Formula & System & Theory & Remark & Result \\
\hline
non-crystalline In–Ga–Zn oxide with [In]:[Ga]:[Zn] = 2:1:2 & Zn atom (bonded to 4 O; 3.26 Å from the defect) at an O vacancy holding one H (charge +1; as H on metal; the missing O was bonded to 1 Ga and 3 Zn; nearest metals Zn at 2.0 Å, Zn at 2.2 Å, Ga at 2.3 Å, Zn at 2.7 Å and Zn at 3.3 Å) & r2SCAN & not checked against measurements; a learned potential made the glass; without the cell's charged background, about 0.2 eV higher per unit of positive charge; with the core hole its sign may differ & initial-state contribution to the Zn 1s binding energy shift from the average over Zn atoms in the defect-free film 0.14 eV; initial-state Zn 1s core-level shift (CLS) from the same atom's binding energy in the pristine structure 0.29 eV \\
amorphous InZnO_x (In/Zn = 1/1) & Zn atom (bonded to 4 O; 3.06 Å from the defect) at interstitial H (charge -1; as a hydroxyl; nearest metals Zn at 2.4 Å, Zn at 2.5 Å, Zn at 2.8 Å, Zn at 2.8 Å and Zn at 2.8 Å) & r2SCAN & not checked against measurements; a learned potential made the glass; it may ionize in a larger cell; metals trap two of the electrons, and in HSE06 such forms are almost never as stable as charge +1; without the cell's charged background, about 0.2 eV higher per unit of positive charge; with the core hole its sign may differ & initial-state contribution to the Zn 1s binding energy shift from the average over Zn atoms in the defect-free film -0.12 eV; initial-state Zn 1s core-level shift (CLS) from the same atom's binding energy in the pristine structure -0.16 eV \\
non-crystalline In–Ga–Zn oxide with [In]:[Ga]:[Zn] = 1:3:6 & Zn atom (bonded to 4 O and 1 H; to 4 O without the defect; 2.00 Å from the defect) at interstitial H (charge -1; as H on metal; nearest metals Zn at 1.7 Å, Zn at 1.9 Å, Zn at 2.0 Å, Zn at 3.1 Å and Zn at 3.4 Å) & r2SCAN & not checked against measurements; a learned potential made the glass; usually not the lowest form at this charge; includes a lasting rearrangement of the glass; without the cell's charged background, about 0.2 eV higher per unit of positive charge; with the core hole its sign may differ & initial-state contribution to the Zn 1s binding energy shift from the average over Zn atoms in the defect-free film 0.02 eV; initial-state Zn 1s core-level shift (CLS) from the same atom's binding energy in the pristine structure 0.37 eV \\
amorphous InZnO_x (In/Zn = 1/3) & Zn atom (neighbours O at 1.97, 1.99, 2.00 and 2.00 Å; nearest metal Zn at 2.75 Å), defect-free, quenched sample 6 & r2SCAN & not checked against measurements; a learned potential made the glass & initial-state contribution to the Zn 1s binding energy shift from the average over Zn atoms in the defect-free film -0.27 eV \\
amorphous InZnO_x (In/Zn = 1/5) & Zn atom (bonded to 4 O; 2.41 Å from the defect) at interstitial H (charge -1; as a hydroxyl; nearest metals Zn at 2.4 Å, Zn at 2.4 Å, Zn at 2.5 Å, Zn at 2.6 Å and Zn at 2.6 Å) & r2SCAN & not checked against measurements; a learned potential made the glass; it may ionize in a larger cell; metals trap two of the electrons, and in HSE06 such forms are almost never as stable as charge +1; includes a lasting rearrangement of the glass; without the cell's charged background, about 0.2 eV higher per unit of positive charge; with the core hole its sign may differ & initial-state contribution to the Zn 1s binding energy shift from the average over Zn atoms in the defect-free film 0.07 eV; initial-state Zn 1s core-level shift (CLS) from the same atom's binding energy in the pristine structure 0.18 eV \\
amorphous GaZnO_x (Ga/Zn = 1/5) & Zn atom (bonded to 4 O; 3.38 Å from the defect) at an O vacancy holding one H (charge +1; as H on metal; the missing O was bonded to 2 Ga and 1 Zn; nearest metals Ga at 1.9 Å, Ga at 2.0 Å, Zn at 2.6 Å, Zn at 3.0 Å and Zn at 3.4 Å) & r2SCAN & not checked against measurements; a learned potential made the glass; without the cell's charged background, about 0.2 eV higher per unit of positive charge; with the core hole its sign may differ & initial-state contribution to the Zn 1s binding energy shift from the average over Zn atoms in the defect-free film -0.29 eV; initial-state Zn 1s core-level shift (CLS) from the same atom's binding energy in the pristine structure 0.15 eV \\
amorphous InZnO_x (In/Zn = 1/2) & Zn atom (bonded to 5 O; 3.03 Å from the defect) at an O vacancy holding two H (charge +2; as one H on metal and a hydroxyl; the missing O was bonded to 1 In and 3 Zn; nearest metals Zn at 1.9 Å, Zn at 2.0 Å, In at 2.2 Å, Zn at 2.2 Å and Zn at 2.8 Å) & r2SCAN & not checked against measurements; a learned potential made the glass; without the cell's charged background, about 0.2 eV higher per unit of positive charge; with the core hole its sign may differ & initial-state contribution to the Zn 1s binding energy shift from the average over Zn atoms in the defect-free film 0.01 eV; initial-state Zn 1s core-level shift (CLS) from the same atom's binding energy in the pristine structure -0.02 eV \\
amorphous Ga-Zn oxide (Ga:Zn = 2:1) & Zn atom (bonded to 4 O; 3.67 Å from the defect) at an O vacancy (charge +2; the missing O was bonded to 2 Ga and 1 Zn; nearest metals Ga at 2.0 Å, Ga at 2.4 Å, Zn at 2.9 Å, Ga at 3.0 Å and Zn at 3.7 Å) & r2SCAN & not checked against measurements; a learned potential made the glass; includes a lasting rearrangement of the glass; without the cell's charged background, about 0.2 eV higher per unit of positive charge; with the core hole its sign may differ & initial-state contribution to the Zn 1s binding energy shift from the average over Zn atoms in the defect-free film -0.10 eV; initial-state Zn 1s core-level shift (CLS) from the same atom's binding energy in the pristine structure 0.51 eV \\
amorphous GaZnO_x (Ga/Zn = 1/1) & Zn atom (bonded to 4 O; to 3 O without the defect; 3.58 Å from the defect) at an O vacancy (charge +2; the missing O was bonded to 2 Ga and 1 Zn; nearest metals Zn at 2.0 Å, Ga at 2.2 Å, Ga at 2.9 Å, Zn at 3.3 Å and Ga at 3.5 Å) & r2SCAN & not checked against measurements; a learned potential made the glass; without the cell's charged background, about 0.2 eV higher per unit of positive charge; with the core hole its sign may differ & initial-state contribution to the Zn 1s binding energy shift from the average over Zn atoms in the defect-free film 0.48 eV; initial-state Zn 1s core-level shift (CLS) from the same atom's binding energy in the pristine structure -0.10 eV \\
non-crystalline In–Ga–Zn oxide with [In]:[Ga]:[Zn] = 2:1:3 & Zn atom (bonded to 3 O; to 4 O without the defect; 2.57 Å from the defect) at interstitial H (charge -1; as a hydroxyl; nearest metals Zn at 2.3 Å, Zn at 2.3 Å, Zn at 2.5 Å, Zn at 2.6 Å and Zn at 2.8 Å) & r2SCAN & not checked against measurements; a learned potential made the glass; metals trap two of the electrons, and in HSE06 such forms are almost never as stable as charge +1; includes a lasting rearrangement of the glass; without the cell's charged background, about 0.2 eV higher per unit of positive charge; with the core hole its sign may differ & initial-state contribution to the Zn 1s binding energy shift from the average over Zn atoms in the defect-free film 0.62 eV; initial-state Zn 1s core-level shift (CLS) from the same atom's binding energy in the pristine structure 0.73 eV \\
amorphous In-Zn oxide (In:Zn = 5:1) & Zn atom (neighbours O at 2.01, 2.02, 2.03, 2.11 and 2.35 Å; nearest metal In at 2.84 Å), defect-free, quenched sample 4 & r2SCAN & not checked against measurements; a learned potential made the glass & initial-state contribution to the Zn 1s binding energy shift from the average over Zn atoms in the defect-free film 0.24 eV \\
amorphous InZnO_x (In/Zn = 2/1) & Zn atom (bonded to 4 O; to 5 O without the defect; 2.41 Å from the defect) at an O vacancy (charge +2; the missing O was bonded to 3 In and 1 Zn; nearest metals In at 2.0 Å, Zn at 2.4 Å, In at 2.5 Å, In at 2.6 Å and Zn at 3.2 Å) & r2SCAN & not checked against measurements; a learned potential made the glass; without the cell's charged background, about 0.2 eV higher per unit of positive charge; with the core hole its sign may differ & initial-state contribution to the Zn 1s binding energy shift from the average over Zn atoms in the defect-free film 0.23 eV; initial-state Zn 1s core-level shift (CLS) from the same atom's binding energy in the pristine structure 0.14 eV \\
InGaZnO$_4$ (amorphous, quench rate = 3 K/ps) & Zn atom (bonded to 4 O; 3.83 Å from the defect) at an O vacancy (charge +2; the missing O was bonded to 3 Ga; nearest metals Ga at 1.6 Å, Ga at 2.1 Å, Ga at 2.7 Å, Ga at 2.7 Å and In at 3.2 Å) & r2SCAN & not checked against measurements; a learned potential made the glass; includes a lasting rearrangement of the glass; without the cell's charged background, about 0.2 eV higher per unit of positive charge; with the core hole its sign may differ & initial-state contribution to the Zn 1s binding energy shift from the average over Zn atoms in the defect-free film -0.15 eV; initial-state Zn 1s core-level shift (CLS) from the same atom's binding energy in the pristine structure 0.03 eV \\
amorphous In-Ga-Zn oxide (In:Ga:Zn = 3:1:1) & Zn atom (bonded to 4 O; 2.73 Å from the defect) at an O vacancy with one H 2.1 Å away (charge -1; as H on metal; the missing O was bonded to 1 In and 3 Zn; the metals nearest to the vacant site are Zn at 1.6 Å, Zn at 1.9 Å, In at 2.0 Å, Zn at 2.7 Å and Zn at 3.3 Å) & r2SCAN & not checked against measurements; a learned potential made the glass; it may ionize in a larger cell; metals trap two of the electrons, and in HSE06 such forms are almost never as stable as charge +1; without the cell's charged background, about 0.2 eV higher per unit of positive charge; with the core hole its sign may differ & initial-state contribution to the Zn 1s binding energy shift from the average over Zn atoms in the defect-free film 0.25 eV; initial-state Zn 1s core-level shift (CLS) from the same atom's binding energy in the pristine structure 0.11 eV \\
non-crystalline In–Ga–Zn oxide with [In]:[Ga]:[Zn] = 1:1:4 & Zn atom (bonded to 5 O; to 4 O without the defect; 2.53 Å from the defect) at interstitial H (charge -1; as H on metal; nearest metals Zn at 1.9 Å, In at 1.9 Å, Zn at 2.2 Å, Zn at 2.5 Å and Zn at 3.2 Å) & r2SCAN & not checked against measurements; a learned potential made the glass; usually not the lowest form at this charge; includes a lasting rearrangement of the glass; without the cell's charged background, about 0.2 eV higher per unit of positive charge; with the core hole its sign may differ & initial-state contribution to the Zn 1s binding energy shift from the average over Zn atoms in the defect-free film -0.13 eV; initial-state Zn 1s core-level shift (CLS) from the same atom's binding energy in the pristine structure -0.20 eV \\
non-crystalline In–Ga–Zn oxide with [In]:[Ga]:[Zn] = 5:1:6 & Zn atom (bonded to 4 O; 2.91 Å from the defect) at interstitial H (charge +1; as a hydroxyl; nearest metals In at 2.6 Å, In at 2.7 Å, In at 2.7 Å, Zn at 2.9 Å and Ga at 2.9 Å) & r2SCAN & not checked against measurements; a learned potential made the glass; includes a lasting rearrangement of the glass; without the cell's charged background, about 0.2 eV higher per unit of positive charge; with the core hole its sign may differ & initial-state contribution to the Zn 1s binding energy shift from the average over Zn atoms in the defect-free film -0.01 eV; initial-state Zn 1s core-level shift (CLS) from the same atom's binding energy in the pristine structure 0.17 eV \\
non-crystalline In–Ga–Zn oxide with [In]:[Ga]:[Zn] = 1:1:2 & Zn atom (bonded to 4 O; 3.67 Å from the defect) at interstitial H (charge -1; as H on metal; nearest metals Ga at 1.7 Å, Zn at 2.2 Å, In at 2.2 Å, Zn at 2.8 Å and In at 3.1 Å) & r2SCAN & not checked against measurements; a learned potential made the glass; usually not the lowest form at this charge; without the cell's charged background, about 0.2 eV higher per unit of positive charge; with the core hole its sign may differ & initial-state contribution to the Zn 1s binding energy shift from the average over Zn atoms in the defect-free film -0.32 eV; initial-state Zn 1s core-level shift (CLS) from the same atom's binding energy in the pristine structure 0.00 eV \\
amorphous GaZnO_x (Ga/Zn = 1/2) & Zn atom (bonded to 3 O; to 4 O without the defect; 3.94 Å from the defect) at an O vacancy (charge +2; the missing O was bonded to 3 Zn; nearest metals Zn at 2.1 Å, Zn at 2.7 Å, Zn at 2.7 Å, Ga at 3.2 Å and Zn at 3.3 Å) & r2SCAN & not checked against measurements; a learned potential made the glass; includes a lasting rearrangement of the glass; without the cell's charged background, about 0.2 eV higher per unit of positive charge; with the core hole its sign may differ & initial-state contribution to the Zn 1s binding energy shift from the average over Zn atoms in the defect-free film 1.13 eV; initial-state Zn 1s core-level shift (CLS) from the same atom's binding energy in the pristine structure 1.00 eV \\
non-crystalline In–Ga–Zn oxide with [In]:[Ga]:[Zn] = 1:4:1 & Zn atom (bonded to 4 O; to 5 O without the defect; 3.83 Å from the defect) at an O vacancy (charge 0; the missing O was bonded to 2 Ga and 1 Zn; nearest metals Ga at 1.6 Å, Zn at 1.7 Å, Ga at 2.2 Å, Ga at 2.6 Å and In at 3.3 Å) & r2SCAN & not checked against measurements; a learned potential made the glass; with the core hole its sign may differ & initial-state contribution to the Zn 1s binding energy shift from the average over Zn atoms in the defect-free film 0.25 eV; initial-state Zn 1s core-level shift (CLS) from the same atom's binding energy in the pristine structure 0.06 eV \\
amorphous GaZnO_x (Ga/Zn = 5/1) & Zn atom (bonded to 4 O; 3.66 Å from the defect) at an O vacancy holding one H (charge -1; as H on metal; the missing O was bonded to 3 Ga and 1 Zn; nearest metals Ga at 1.6 Å, Ga at 1.7 Å, Ga at 2.3 Å, Zn at 2.6 Å and Ga at 3.4 Å) & r2SCAN & not checked against measurements; a learned potential made the glass; metals trap two of the electrons; without the cell's charged background, about 0.2 eV higher per unit of positive charge; with the core hole its sign may differ & initial-state contribution to the Zn 1s binding energy shift from the average over Zn atoms in the defect-free film 0.17 eV; initial-state Zn 1s core-level shift (CLS) from the same atom's binding energy in the pristine structure 0.09 eV \\